Calculated properties

When a freestanding (110)-oriented monoclinic Hf₀.₅Zr₀.₅O₂ (P21/c) thin film with a thickness of 8 cation layers (alternating Hf and Zr planes, +1.5% biaxial strain, clean surfaces) is calculated with r2SCAN+rVV10 (remark: not checked against measurements), the spacing between cation layers 1 and 2 (counted from the face with the higher vacuum level) is 1.214 Å, the spacing between cation layers 2 and 3 (counted from the face with the higher vacuum level) is 2.275 Å, the spacing between cation layers 3 and 4 (counted from the face with the higher vacuum level) is 1.393 Å, the spacing between cation layers 4 and 5 (counted from the face with the higher vacuum level) is 2.178 Å, the spacing between cation layers 5 and 6 (counted from the face with the higher vacuum level) is 1.393 Å and the spacing between cation layers 6 and 7 (counted from the face with the higher vacuum level) is 2.268 Å. When an unsupported (111) nanosheet of 5 cation layers taken from the cubic P4̄3m polymorph of ZrO₂ (2 O per face in a 45 Å² surface unit cell, each replaced with 2 F) is calculated with r2SCAN+rVV10 (remark: not checked against measurements; the film left that phase as it relaxed, and what it became depends on the search), the spacing between cation layers 1 and 2 (counted from the surface, mean of both faces) is 3.063 Å and the spacing between cation layers 2 and 3 (counted from the surface, mean of both faces) is 3.015 Å.